Formula; Case; Theory; Remark; Activation energy from the adsorbed state [eV]; Relative energy of the transition state (zero = separated reactants) [eV]; Reverse reaction barrier [eV]; Ea,overall (largest energy increase from any state to a later one) [eV]
OH-terminated α-cristobalite SiO2(101), 4.9 single SiOH/nm²; "reaction O-SiHMe2* + O3 → O-SiMe2(OOOH)* (oxidant's insertion; following O-H* + SiH2Me2 → O-SiHMe2* + H2; the grafted Si is bonded to one O of the surface), 1.63 nm² cell"; HSE06-D3(BJ)//r²SCAN+rVV10; "not checked against measurements; one determinant describes ozone poorly"; 0.20; -0.07; 3.79; 0.20